Task: estimate the r2SCAN's bands with HSE06's correction to the gap (with spin-orbit coupling) result for tetragonal Mg1 Sb2 (I4_122, no. 98) (temperature: 600, carriers: electrons, doping: 19).
Answer: theoretical band-gap energy (incl. SOC) 1.30 eV

Task: estimate the HSE result for InGa7N8 (Cm).
Answer: theoretical band-gap energy (incl. SOC) 2.69 eV

Task: estimate the r2SCAN's bands with HSE06's correction to the gap (with spin-orbit coupling) result for Ga2SiTe (I-42d) (temperature: 300, carriers: electrons, doping: 19).
Answer: theoretical band-gap energy (incl. SOC) 1.28 eV

Experimentally, Bi2 Mo1 O6 (aurivillius, Pca21) has a band gap of 2.7 eV. Experimentally, Bi2 Mo1 O6 (γ, Pca21) has a density of 8.26 g/cm³ (observed density).
Q: What does HSE give for orthorhombic Bi2 Mo1 O6 (Aea2, no. 41)?
A: The theoretical band-gap energy (incl. SOC) is 3.48 eV, the crystal density is 7.85 g/cm^3 and the signed distance to the hull of all other phases (positive above) is -4 meV/atom.